According to r2SCAN shifted to the HSE06 gap, lithium beryllium nitride (Li4BeN2) (R-3m) has a refractive index at long wavelengths of 2.03, an electronic permittivity of 4.13, a refractive index at 589 nm of 2.12, a birefringence at long wavelengths of 0.249, a birefringence at 589 nm of 0.295 and a Abbe number of 17.

According to r2SCAN+U shifted to the HSE06 gap, zinc nickel oxide (ZnNi3O7) (R-3) has a refractive index at long wavelengths of 2.79, an electronic permittivity of 7.80, a refractive index at 589 nm of 3.14, a birefringence at long wavelengths of 0.458, a birefringence at 589 nm of 0.606 and an onset of direct absorption at 1 per μm of 2.71 eV.

According to r2SCAN+rVV10 shifted to the HSE06 gap, 1T-ZrS2 (P-3m1) has a refractive index at long wavelengths of 2.84, an electronic permittivity of 8.09, a refractive index at 589 nm of 3.30, a birefringence at long wavelengths of 0.388, a birefringence at 589 nm of 0.537 and an onset of direct absorption at 1 per μm of 2.50 eV. In the lab, it shows a refractive index of 1.74 (along c) and an electronic permittivity of 9.23 (CdI2 type, in the basal plane, 298 K, infrared reflectance).

At the r2SCAN+rVV10 shifted to the HSE06 gap level, BeKSbSe3 (P2_1/m) shows a refractive index at long wavelengths of 2.68, an electronic permittivity of 7.17, a refractive index at 589 nm of 3.11, a birefringence at long wavelengths of 0.459, a birefringence at 589 nm of 0.825 and an onset of direct absorption at 1 per μm of 2.27 eV.

According to r2SCAN+U shifted to the HSE06 gap, titanium vanadium oxide (TiV3O8) (P1) has a refractive index at long wavelengths of 2.35, an electronic permittivity of 5.53, a refractive index at 589 nm of 2.59, a birefringence at long wavelengths of 0.242, a birefringence at 589 nm of 0.348 and an onset of direct absorption at 1 per μm of 2.37 eV.

At the r2SCAN shifted to the HSE06 gap + spin-orbit coupling level, AgCl6RbTe (P312) shows a refractive index at long wavelengths of 1.92, an electronic permittivity of 3.68, a refractive index at 589 nm of 2.00, a birefringence at long wavelengths of 0.048, a birefringence at 589 nm of 0.068 and a Abbe number of 13.

At the r2SCAN shifted to the HSE06 gap level, rubidium potassium hafnium oxide (RbKHfO3) (C2/c) shows a refractive index at long wavelengths of 1.72, an electronic permittivity of 2.94, a refractive index at 589 nm of 1.74, a birefringence at long wavelengths of 0.060, a birefringence at 589 nm of 0.062 and a Abbe number of 44.

According to r2SCAN+rVV10 shifted to the HSE06 gap, thallium(I) oxide (R-3m) has a refractive index at long wavelengths of 3.48, an electronic permittivity of 12.1, a refractive index at 589 nm of 2.90, a birefringence at long wavelengths of 0.194, a birefringence at 589 nm of 0.058 and an onset of direct absorption at 1 per μm of 1.13 eV.

According to r2SCAN shifted to the HSE06 gap, O12SeY6 (R-3) has a refractive index at long wavelengths of 1.93, an electronic permittivity of 3.74, a refractive index at 589 nm of 1.97, a birefringence at long wavelengths of 0.013, a birefringence at 589 nm of 0.011 and a Abbe number of 41.

According to r2SCAN+rVV10 shifted to the HSE06 gap, C18H10N4 (C2/c) has a refractive index at long wavelengths of 1.81, an electronic permittivity of 3.28, a refractive index at 589 nm of 1.87, a birefringence at long wavelengths of 0.391, a birefringence at 589 nm of 0.468 and a Abbe number of 18.

At the r2SCAN+rVV10 shifted to the HSE06 gap level, rubidium cadmium chloride (RbCd3Cl7) (C2/m) shows a refractive index at long wavelengths of 1.85, an electronic permittivity of 3.42, a refractive index at 589 nm of 1.89, a birefringence at long wavelengths of 0.069, a birefringence at 589 nm of 0.078 and a Abbe number of 32.

At the r2SCAN shifted to the HSE06 gap level, indium gallium oxide (InGa3O6) (Cm) shows a refractive index at long wavelengths of 1.89, an electronic permittivity of 3.56, a refractive index at 589 nm of 1.92, a birefringence at long wavelengths of 0.053, a birefringence at 589 nm of 0.049 and a Abbe number of 32.

According to r2SCAN+U shifted to the HSE06 gap, Mg3FeO4 (P-1) has a refractive index at long wavelengths of 1.82, an electronic permittivity of 3.31, a refractive index at 589 nm of 1.85, a birefringence at long wavelengths of 0.029, a birefringence at 589 nm of 0.035 and a Abbe number of 37.

According to r2SCAN+rVV10 shifted to the HSE06 gap, C20H26N4O6 (P-1) has a refractive index at long wavelengths of 1.68, an electronic permittivity of 2.83, a refractive index at 589 nm of 1.71, a birefringence at long wavelengths of 0.297, a birefringence at 589 nm of 0.324 and a Abbe number of 35.

According to r2SCAN shifted to the HSE06 gap, LiO9P3Pb (P-1) has a refractive index at long wavelengths of 1.71, an electronic permittivity of 2.91, a refractive index at 589 nm of 1.73, a birefringence at long wavelengths of 0.041, a birefringence at 589 nm of 0.042 and a Abbe number of 52.

At the r2SCAN shifted to the HSE06 gap level, Ag2O4PRb (I-42m) shows a refractive index at long wavelengths of 1.79, an electronic permittivity of 3.20, a refractive index at 589 nm of 1.82, a birefringence at long wavelengths of 0.010, a birefringence at 589 nm of 0.013 and a Abbe number of 39.

At the r2SCAN+U+rVV10 shifted to the HSE06 gap level, KAgMnCl4 (P21/m) shows a refractive index at long wavelengths of 1.75, an electronic permittivity of 3.06, a refractive index at 589 nm of 1.78, a birefringence at long wavelengths of 0.043, a birefringence at 589 nm of 0.045 and a Abbe number of 38.

At the r2SCAN shifted to the HSE06 gap level, lithium iron hydride (Li3FeH7) (Cm) shows a refractive index at long wavelengths of 1.96, an electronic permittivity of 3.83, a refractive index at 589 nm of 2.00, a birefringence at long wavelengths of 0.088, a birefringence at 589 nm of 0.092 and a Abbe number of 31.

At the r2SCAN shifted to the HSE06 gap + spin-orbit coupling level, Br6CsLiTe (P312) shows a refractive index at long wavelengths of 2.07, an electronic permittivity of 4.28, a refractive index at 589 nm of 2.26, a birefringence at long wavelengths of 0.037, a birefringence at 589 nm of 0.067 and a Abbe number of 5.8.

At the r2SCAN shifted to the HSE06 gap level, trirubidium hydrogen diselenate (C2/m) shows a refractive index at long wavelengths of 1.61, an electronic permittivity of 2.58, a refractive index at 589 nm of 1.62, a birefringence at long wavelengths of 0.056, a birefringence at 589 nm of 0.058 and a Abbe number of 60.

At the r2SCAN shifted to the HSE06 gap level, IrSbTe (P2_1/c) shows a refractive index at long wavelengths of 3.99, an electronic permittivity of 15.9, a refractive index at 589 nm of 5.11, a birefringence at long wavelengths of 0.180, a birefringence at 589 nm of 0.330 and an onset of direct absorption at 1 per μm of 1.58 eV.

According to r2SCAN shifted to the HSE06 gap, CuPS3 (C2/m) has a refractive index at long wavelengths of 2.47, an electronic permittivity of 6.12, a refractive index at 589 nm of 2.72, a birefringence at long wavelengths of 0.230, a birefringence at 589 nm of 0.345 and an onset of direct absorption at 1 per μm of 2.33 eV.

According to r2SCAN shifted to the HSE06 gap + spin-orbit coupling, AtLiO3 (P6_3) has a refractive index at long wavelengths of 2.27, an electronic permittivity of 5.15, a refractive index at 589 nm of 2.39, a birefringence at long wavelengths of 0.210, a birefringence at 589 nm of 0.252 and a Abbe number of 13.

At the r2SCAN shifted to the HSE06 gap level, magnesium platinum hydride (Mg3PtH6) (Cmc2_1) shows a refractive index at long wavelengths of 2.75, an electronic permittivity of 7.58, a refractive index at 589 nm of 3.30, a birefringence at long wavelengths of 0.098, a birefringence at 589 nm of 0.341 and an onset of direct absorption at 1 per μm of 2.24 eV.